DFT results

compound; system; theory; remark; result
amorphous Al2O3 on (-201) β-Ga2O3; "O atom (bonded to 2 Al at 1.83 to 1.85 Å and 1 Ga at 2.02 Å; 4.4 Å from the defect's centre; 1.0 Å into the amorphous Al2O3 from the interface) at an O vacancy (charge +2; 0.8 Å into the β-Ga2O3 from the interface) in a stack"; r2SCAN ΔSCF on HSE06 geometries; "atoms' shifts narrowly missed their lab check; one small model of the interface; the glass has partly ordered; includes a wider rearrangement of the stack; includes this model's interface dipole"; O 1s CLS vs. the mean O 1s line in pristine β-Ga2O3 0.95 eV
α-cristobalite SiO2(101) with 4.9 single silanols per nm²; "O atom (in C3H9O4Si; bonded to 2 O) of the adsorbed product of the step O-SiMe2(OMe)* + O3 → O-SiMe(OMe)(OOOMe)* (earlier: SiMe2(OMe)2 binds at O-H and loses OMe as MeOH), coverage 0.61 per nm²"; HSE06 ΔSCF on r2SCAN+rVV10 geometries; "not checked against measurements; the product may have lower forms; less sure, as electrons probably drifted into a level that the hole pulls down"; ΔBE O 1s (ref. O bonded to 2 O in gas-phase O3) -6.47 eV